When monoclinic Cd3Zn2STe4 (space group Cm) is calculated with PET-MAD-S 1.6 (machine-learned potential), the bulk modulus is 44 GPa.